Calculated properties

crystal  space group  system  functional  computed smallest direct gap [eV]  measured
wurtzite aluminium arsenide  -  +2% uniaxial strain along [0001]  DFT-PBEsol  1.681  unstrained AlAs (zincblende, F-43m): smallest direct gap = 3.14 eV (300 K, transmission)
K2PdF3I  Amm2  -  HSEsol  1.667  -